At the HISS level, Ag2Rh4Sc2B (I4/mmm) shows a volume per atom of 14.7 Å³ per atom.
According to MS-PBEl, a Cd dopant on an Au site (next to 4 Au, 6 Pd and 2 Sc) in Au5Pd5Sc2 (C2/m) (1 in 15) has a density of electronic states g(E) within roughly 0.4 eV on either side of the Fermi level of 0.317 states/eV per atom.
At the DFT (PBEsol) level, the (110) surface of Nb5Pt4Cu (P4/mmm) (5.9 Å film) (remark: doubtful) shows a density of electronic states g(E) within roughly 0.2 eV on either side of the Fermi level of 0.908 states/eV per atom.
At the hybrid DFT (HSE06) level, CoLaSb2 (P4/nmm) (remark: doubtful: it includes the strain energy of another functional's geometry) shows a ΔEf of -0.84 eV/atom.
According to DFT (r2SCAN), Cu7Co (P21/m) (remark: doubtful) has a ΔEf of 0.07 eV/atom.
According to DFT (LDA), ZrHfCl4Br4 (P2) (remark: doubtful: it includes the strain energy of another functional's geometry) has an enthalpy of mixing ΔH_mix from the P2/c end members HfCl2Br2 and ZrCl2Br2 of -0.127 meV atom⁻¹.
According to RS-DDH, a Ca dopant on a Hf site in cotunnite hafnium(IV) oxide (Pnma) (1 in 16) (remark: doubtful: the run may have ended in a false, metastable or unconverged electronic or spin state) has a calculated largest gap near EF of 4.044 eV, a calculated highest occupied to lowest unoccupied eigenvalue gap of 0.000 eV and a maximum local spin moment of 0.637 μ_B. In the lab, undoped HfO2 (phase not stated) shows a band gap of 5.8 eV (approximate).
According to DFT (PBEsol), a neutral P vacancy (site 1 of 4) in Al3Ga4P4As3 (Imm2) (28-atom cell) has a calculated largest gap near EF of 0.420 eV and a calculated highest occupied to lowest unoccupied eigenvalue gap of 0.000 eV.
According to hybrid DFT (HSE06), a neutral Sb interstitial in In3As2Sb (P-3m1) (24-atom cell, from the pure elements) (remark: doubtful: it includes the strain energy of another functional's geometry) has a defect formation enthalpy ΔHf of 1.63 eV.
According to MS-PBEl, Sn4AuSb(110) surface (C2/c) (11.4 Å film) (remark: doubtful: it includes the strain energy of another functional's geometry) has a surface energy σ of 0.31 J/m2.
According to DFT (PBEsol), Ni16AuPd3V4 (P-43m) has a volume per atom of 11.5 Å³ per atom.
According to optPBE-vdW, NiTa8(110) surface (I4/mmm) (6.7 Å film) has a density of electronic states g(E) within roughly 0.2 eV on either side of the Fermi level of 1.251 states/eV per atom.
According to DFT (LDA), Si substituting for Sb (site 4 of 6) in In2GaAl3Sb6 (Pm) (1 in 24) (remark: doubtful: it includes the strain energy of another functional's geometry) has a substitutional energy of 0.94 eV.
According to SCAN+rVV10, ordered Mg0.75Zn0.25Se (I-42m) has a volume per atom of 25.0 Å³ per atom.
At the BEEF-vdW level, Al2AgMgSr(010) surface (Imm2) (9.0 Å film) shows a work function Φ of 3.52 eV.
At the r2SCAN+rVV10 level, Co3Fe5 (P4/mmm) shows a density of electronic states g(E) within roughly 0.4 eV on either side of the Fermi level of 0.331 states/eV per atom, a spin polarization near the Fermi level of -18.09 % and a maximum local spin moment of 2.971 μ_B.
According to r2SCAN+D3(BJ)-ATM, a neutral S vacancy (site 3 of 4) in a sheet of Hf2ZrS4Se2 (27-atom cell) (remark: doubtful) has a total spin moment per cell of 0.500 μ_B and a maximum local spin moment of 0.055 μ_B.
At the rVV10 level, Sr2GeAsSb (P-1) (remark: doubtful: it includes the strain energy of another functional's geometry) shows a ΔEf of -0.74 eV/atom.
At the DFT (PBEsol) level, a Nb dopant on a Ta site in AlNiCoTa (F-43m) (1 in 8) shows a substitutional energy of 0.11 eV.
According to DFT (r2SCAN), Ga2Ti2Mg(100) surface (P4/mbm) (3.5 Å film) has a surface energy σ of 1.79 J/m2.
At the WC level, MnP-type zirconium monotelluride shows a calculated bandgap energy of 0.00 eV.
According to DFT (r2SCAN), a Ni dopant on a Zn site (3-fold site) in Zn5PdSr2 (P21/m) (1 in 20) has a substitutional energy of 0.68 eV.
According to hybrid DFT (HSE06), the (11-20) surface of NiCuAl3 (R3m) (8.3 Å film) has a density of electronic states g(E) within roughly 0.2 eV on either side of the Fermi level of 0.346 states/eV per atom.
According to PET-OMat-S (machine-learned potential), a Ti dopant on a Nb site (site 1 of 2) in Ni5Nb3Sb5 (P1) (1 in 6) has a substitutional energy of -0.78 eV.